Calculated properties

- CoYC (P4₂/mmc): PBEsol+DMFT max. long-lived d moment (PM state) 0.720 Bohr magnetons, largest instantaneous d-shell magnetic moment 1.555 Bohr magnetons
- Rh3Co7 (P-6m2): PET-OMat-S (machine-learned potential) C44 88.99 GPa, isotropic Poisson ratio (VRH) 0.260
- Bi₄Mg₂SrBa (I4mm), antimony dopant on a bismuth site (site 2 of 3), on 1 of 20 sublattice sites: r²SCAN+rVV10 theoretical occupied-unoccupied gap 0.000 eV
- PdN2O6 (P21/c), sheet, 1 layer: HSE06 hybrid DFT E_vac − E_CBM 4.67 eV
- Ru₂NdP₂ (I4/mmm): MS-B86bl (remark: not the ground state) total magnetic moment per atom 0.68 μB per atom
- Na2AgPO4 (I-42m), neutral Na-on-Ag antisite, 32-atom cell: r2SCAN meta-GGA mean outward displacement of first-shell atoms from the defect site -0.023 angstrom, largest displacement magnitude among host-lattice atoms 0.033 angstrom
- In₃PtIr₂Mg₃ (P6̄2m), (101̄0)-oriented surface, 19.7 Å thick film: TM density of states N(E) averaged over approximately EF ± 0.2 eV 0.418 states/eV per atom
- Al₃MgBa₂Ge₄ (C222), lead dopant on an aluminum site (5-fold site), on 1 of 9 sublattice sites: SOGGA (remark: doubtful: it includes the strain energy of another functional's geometry) substitution energy 0.84 eV